{"compound": "(110) Heusler MnNi2Sb surface", "space_group": "Fm-3m, No. 225", "system": "8.4 Å film", "method": "r2SCAN", "remark": "doubtful: it includes the strain energy of another functional's geometry", "specific surface energy [J/m2]": 0.96}
{"compound": "(110) HfPtS2Se2 surface", "space_group": "Imm2, No. 44", "system": "10.6 Å film", "method": "PET-OMat-S (machine-learned potential)", "specific surface energy [J/m2]": 0.46}
{"compound": "(010) Ga2AlPAs2 surface", "space_group": "Imm2, No. 44", "system": "17.8 Å film", "method": "LDA", "remark": "doubtful: it includes the strain energy of another functional's geometry", "specific surface energy [J/m2]": 0.82}
{"compound": "Ba2PtH6", "space_group": "Cmce", "system": "(110) surface, 10.9 Å film", "method": "PBE", "remark": "doubtful: it includes the strain energy of another functional's geometry", "specific surface energy [J/m2]": 0.46}
{"compound": "AuNiO2", "space_group": "P63/mmc, No. 194", "system": "neutral V_O, 32-atom cell", "method": "PBEsol", "remark": "doubtful", "mean radial displacement of the defect's first coordination shell (positive outward) [Å]": -0.143, "largest atomic shift in the host crystal [Å]": 0.418}
{"compound": "beta-Li3PO4", "space_group": "Pmn21, No. 31", "system": "neutral V_P, 32-atom cell", "lab value": "undoped Li3PO4 (γ, Pnma): band gap = 8.0 eV (single crystal)", "method": "PBE", "calculated widest DOS gap near the Fermi level EF [eV]": 3.502, "calculated highest occupied to lowest unoccupied eigenvalue gap [eV]": 0.900}
{"compound": "(110) Sc2CN surface", "space_group": "P4/mmm, No. 123", "system": "6.9 Å film", "method": "PBE", "mean nearest-neighbour (NN) spacing [Å]": 2.248, "geometric slab thickness excluding atomic radii [Å]": 4.649, "shortest nearest-neighbor distance [Å]": 2.178}
{"compound": "Ni2Al5", "space_group": "P63/mmc, No. 194", "method": "LDA", "remark": "doubtful: it includes the strain energy of another functional's geometry", "formation energy from the elements [eV atom⁻¹]": -0.44}
{"compound": "(010) HgZn3S4 surface", "space_group": "Cm, No. 8", "system": "5.8 Å film", "method": "SevenNet-0 (machine-learned potential)", "specific surface energy [J/m2]": 0.31}
{"compound": "(110) fcc Cu surface", "system": "3.8 Å film", "lab value": "bulk Cu (Fm-3m): band gap = 0 eV (a metal, no gap)", "method": "LDA", "calculated energy gap [eV]": 0.00}
{"compound": "ScNbSi", "space_group": "Fmmm, No. 69", "system": "Al_Si, 25% Al", "method": "r2SCAN", "a [Å]": 5.207, "b-axis length [Å]": 8.903, "c [Å]": 9.323, "average nearest-neighbor distance at the 10-coordinate dopant site [Å]": 2.758, "relative change in volume per atom [%]": 2.109}
{"compound": "Ta4CN", "space_group": "P-3m1, No. 164", "system": "neutral C_N, 24-atom cell, from the pure elements", "method": "SCAN", "remark": "doubtful: it includes the strain energy of another functional's geometry", "energy of formation [eV]": 0.54}